Computed values

(-111) surface of monoclinic HfO2, hydroxylated with 2.3 terminal and 2.3 bridging OH per nm², reaction O-H* + ZnMe2 → O-ZnMe* + CH4 (first ligand exchange), lateral cell size 1.31 nm² by r2SCAN+rVV10 (remark: the reference surface relaxed to a lower form) => H-C distance at the transition state (a bond that the reaction forms) 1.39 Å, Zn-O distance at the transition state (a bond that the reaction forms) 2.85 Å, O-H distance at the transition state (a bond that the reaction breaks) 1.27 Å, Zn-C distance at the transition state (a bond that the reaction breaks) 2.13 Å, lower bound on the transition state's imaginary frequency 1165 cm-1